Computed values

wurtzite AlN (P63mc, No. 186), Ge_Al–O_N complex, ground-state configuration in each charge state by r²SCAN (remark: not checked against measurements) → relaxation volume (charge state -2, electron reservoir at the VBM) 13.3 Å3, relaxation volume for q = -2, EF at the CBM -0.2 Å3, dΔE_f/dε for (001) in-plane biaxial strain (positive in tension), q = -2, εF = 0 at the VBM -382 meV/%, minimum ∂E_form/∂ε over orientations, uniaxial tension along [100] with lateral relaxation, charge state -2, Fermi level at Ev -156 meV/%, formation energy change per unit tensile strain under [100] uniaxial stress, highest value over orientations, q = -2, EF at the valence band maximum -96 meV/%
ZrSiO4 (I41/amd), La on Zr's site, in its lowest form at each charge by HSEsol (remark: not checked against measurements) → defect relaxation volume for q = 0 17.5 Å3
diamond cubic Si (Fd-3m, No. 227), Ge_Si–V_Si complex, ground-state configuration in each charge state by r²SCAN (remark: the spin is unsure) → relaxation volume (charge state -1, electron reservoir at the VBM) -17.1 Å3, relaxation volume for q = -1, EF at the CBM -14.3 Å3, biaxial strain coefficient of the defect formation energy ((001) plane, tensile positive), lowest value over all orientations, charge state -1, Fermi energy at the valence-band edge 55 meV/%, max. slope of formation energy vs. (001) biaxial tensile strain across orientational variants of the defect, q = -1, EF = VBM 283 meV/%, minimum ∂E_form/∂ε over orientations, uniaxial tension along [110] with lateral relaxation, charge state -1, Fermi level at Ev 18 meV/%, formation energy change per unit tensile strain under [110] uniaxial stress, highest value over orientations, q = -1, EF at the valence band maximum 205 meV/%
monoclinic HfO2, Be_i center, at the lowest point of the migration energy curve by r²SCAN (remark: a rival form or path lies close; not checked against measurements) → relaxation volume (charge state +2, electron reservoir at the VBM) 0.5 Å3, relaxation volume for q = +2, EF at the CBM 2.2 Å3
LaSi2 (I41/amd, No. 141), La substituting for Si in an off-center position by r²SCAN → relaxation volume in a 216-site supercell 25.9 Å3, nearest defect atom–Si distance 2.73 Å, distance of the La defect atom from the centre of its site 0.95 Å, Bader charge on the La point-defect atom 0.76 e
Al (Fm-3m, No. 225), He_i center, at the lowest point of the migration energy curve by RPBE (remark: a rival form or path lies close; the same calculation in PBEsol missed its lab check) → V_rel 15.3 Å3
monoclinic Ga2O3, Na_Ga center, ground-state configuration in each charge state by HSE (remark: not checked against measurements) → relaxation volume (charge state -1, electron reservoir at the VBM) 9.5 Å3, relaxation volume for q = -1, EF at the CBM 2.1 Å3
W (Im-3m), Ir on W's site by GGA-PBEsol (remark: this method missed its lab check) → V_rel -1.3 Å3, strain derivative of the formation energy under tensile biaxial strain in the (110) plane 31 meV/%, ∂E_form/∂ε for [100] uniaxial loading with free lateral relaxation, tensile strain positive 12 meV/%
Al3Sc (Pm-3m), I migration by the interstitial mechanism, at rest I takes a site of Al and pushes that atom out, at the highest saddle for diffusion in three dimensions, I next to 6 Al and 2 Sc, host Al displaced off the lattice sites by r²SCAN (remark: rough, from a coarse k-mesh) → V_rel 47.2 Å3
hexagonal GaN, Ca_Ga–V_Ga complex, at the lowest point of the migration energy curve by GGA-PBEsol (remark: the pair may not be bound; a rival form or path lies close; not checked against measurements) → relaxation volume (charge state -4, electron reservoir at the VBM) 15.6 Å3, relaxation volume for q = -4, EF at the CBM -6.8 Å3
zinc-blende InP (F-43m, No. 216), Si_P center, ground-state configuration in each charge state by DD-r²SCAN → relaxation volume (charge state -1, electron reservoir at the VBM) 4.5 Å3, relaxation volume for q = -1, EF at the CBM -9.5 Å3, dΔE_f/dε for (001) in-plane biaxial strain (positive in tension), q = -1, εF = 0 at the VBM -18 meV/%, linear coefficient of E_f(ε) for uniaxial stress in the [110] direction, ε > 0 in tension, charge state -1, εF at the VBM -9 meV/%
MoSi2 (I4/mmm, No. 139), S_Si center by r²SCAN → relaxation volume in a 225-site supercell 0.7 Å3, nearest defect atom–Mo distance 2.53 Å, distance of the S defect atom from the centre of its site 0.06 Å, Bader charge on the S point-defect atom -0.89 e
B1 MgO, Cl_O–V_O complex, at the lowest point of the migration energy curve by HSE (remark: a rival form or path lies close; not checked against measurements) → relaxation volume (charge state +1, electron reservoir at the VBM) 15.4 Å3, relaxation volume for q = +1, EF at the CBM 25.8 Å3
cubic BAs (F-43m), vacancy of B next to interstitial H, in its lowest form at each charge by HSE (remark: not checked against measurements) → relaxation volume (charge state -2, electron reservoir at the VBM) 2.4 Å3, relaxation volume for q = -2, EF at the CBM 4.6 Å3, dΔE_f/dε for (001) in-plane biaxial strain (positive in tension), q = -2, εF = 0 at the VBM -34 meV/%, minimum ∂E_form/∂ε over orientations, uniaxial tension along [110] with lateral relaxation, charge state -2, Fermi level at Ev -24 meV/%, formation energy change per unit tensile strain under [110] uniaxial stress, highest value over orientations, q = -2, EF at the valence band maximum -9 meV/%
wurtzite ZnO (P63mc, No. 186), Cu_Zn–V_O complex, ground-state configuration in each charge state by HSEsol (remark: not checked against measurements) → relaxation volume (charge state -1, electron reservoir at the VBM) -11.3 Å3, relaxation volume for q = -1, EF at the CBM -13.7 Å3, dΔE_f/dε for (001) in-plane biaxial strain (positive in tension), q = -1, εF = 0 at the VBM 142 meV/%, minimum ∂E_form/∂ε over orientations, uniaxial tension along [100] with lateral relaxation, charge state -1, Fermi level at Ev 30 meV/%, formation energy change per unit tensile strain under [100] uniaxial stress, highest value over orientations, q = -1, EF at the valence band maximum 43 meV/%
α-quartz SiO2 (P3221), P on Si's site, in its lowest form at each charge by r²SCAN (remark: not checked against measurements) → relaxation volume (charge state -1, electron reservoir at the VBM) 7.9 Å3, relaxation volume for q = -1, EF at the CBM -7.0 Å3, dΔE_f/dε for (001) in-plane biaxial strain (positive in tension), q = -1, εF = 0 at the VBM -81 meV/%, minimum ∂E_form/∂ε over orientations, uniaxial tension along [100] with lateral relaxation, charge state -1, Fermi level at Ev -51 meV/%, formation energy change per unit tensile strain under [100] uniaxial stress, highest value over orientations, q = -1, EF at the valence band maximum -23 meV/%